Calculated properties

[PET-OMat-S (machine-learned potential)] Au5Ag6Cu in Immm, no. 71: average volume per atom = 17.4 Å3/atom
[GAM] ordered In0.25Ga0.75Se in Pm-3m, no. 221: average volume per atom = 25.0 Å3/atom
[PET-MAD-S 1.6 (machine-learned potential)] SrAu2SnSe2S2 in C2, no. 5 (remark: doubtful: it relaxed to a cell whose proportions differ from the given one's by over 8%): average volume per atom = 27.7 Å3/atom
[r²SCAN+rVV10] CaScTaIr2 in I-4m2, no. 119: average volume per atom = 20.7 Å3/atom